Computed values

free-standing (101) slab of tetragonal (P42/nmc) HfO2 with 6 cation layers, indexed on a 3.6 × 3.6 × 5.2 Å cell, bare, doped with 1 Al for Hf and 1 F for O per 45 Å² cell, dopants in the middle layers | r2SCAN+rVV10 (remark: not checked against measurements; the doped film is only metastable) | solution energy (taking up corundum and HF and giving off monoclinic HfO2 and H2O) 0.085 eV per Al | unsigned change in vacuum-level step relative to the undoped film 0.18 eV
freestanding ZrO2 membrane with (100) faces and 6 cation layers, derived from the polar oIII polymorph (Pca2_1), polar c direction, nothing adsorbed, each 51 Å² 1×2 cell with 1 O vacancy and 2 Al in place of Zr, Al in the top cation plane | r2SCAN+rVV10 (remark: not checked against measurements) | E_sol(Al) w.r.t. α-Al₂O₃ and monoclinic ZrO2 0.110 eV per Al | vacuum-level offset of the doped film minus that of the undoped film (dopant-side face relative to the opposite face) 0.52 eV